Compound & Symmetry & System & Functional & Remark & Result \\
\hline
Na₄Si₃Ge & Pmm2, no. 25 & using the Na₄Ga₃Ge cell parameters & PBEsol & - & mean distance to the nearest neighbour 2.795 Å; mean distance from the Si site to its 2 nearest neighbours 2.497 Å \\
RbUF₆ & R3̄, no. 148 & - & SevenNet-0 (machine-learned potential) & - & lowest optical phonon at the zone centre (negative if imaginary) 53.43 cm⁻¹ \\
Hf₈NiCo₃ & P4/mmm, no. 123 & - & LDA & - & magnetic moment 0.04 μB/atom \\
Au₂CuAgIn₄Te₈ & Amm2, no. 38 & (001) plane strained biaxially by +3% & rVV10 & - & computed band gap 0.00 eV \\
Zn7CuO8 & P4/mmm & -1% biaxial strain in the (110) plane & HSE06 & - & magnetic moment 0.06 μB/atom \\
MgCd₄Se₅ & I4̄, no. 82 & - & r2SCAN & - & elastic constant C33 63.45 GPa; elastic constant C44 23.27 GPa; Poisson's ratio (Hill average) 0.361; longitudinal speed of sound in a polycrystal 3.777 km/s; transverse speed of sound in a polycrystal 1.760 km/s; elastic Debye temperature 193.6 K \\
C₇H₇N₅O₂S & P1̄, no. 2 & external pressure of 1.5 GPa & HSE06+D3(BJ) & - & computed smallest direct gap 4.793 eV \\
TbInS₂ & R3̄m, no. 166 & - & HSE06 & - & largest spin moment on one atom 5.903 μB \\
V₅W₂ & R3̄m, no. 166 & - & r2SCAN & - & lattice constant a 4.319 Å; lattice constant c 18.17 Å; density 10.56 g/cm³; mean distance to the nearest neighbour 2.556 Å \\
FeC₄N₆ & P4₂/mnm, no. 136 & - & PBEsol & - & elastic constant C13 102.1 GPa; elastic constant C33 289.5 GPa; elastic constant C44 22.97 GPa; Poisson's ratio (Hill average) 0.372 \\
Hf₈Mo & I4/mmm, no. 139 & using the Ta₈Mo cell parameters & r2SCAN & - & computed band gap 0.00 eV \\
Nb₂Co₄Al₃ & P3̄m1, no. 164 & - & PBEsol & - & lowest optical phonon at the zone centre (negative if imaginary) 79.28 cm⁻¹ \\
NbMo₃S₄Se₄ & P6̄m2, no. 187 & - & r2SCAN+D3(BJ) & - & formation energy -0.93 eV/atom \\
Sc₂InSe & P6₃/mmc, no. 194 & - & SG4 & - & density of states within about 0.2 eV of the Fermi level 0.567 states/eV per atom \\
MgMn₂Sn₂O₅ & Cm, no. 8 & - & PBEsol & not the ground state & volume 16.1 Å³/atom \\
Sc₄In₂GaN₇ & I4mm, no. 107 & uniaxial strain ∥ [001]: +1.6% & r2SCAN & - & mean transverse strain -0.431 % \\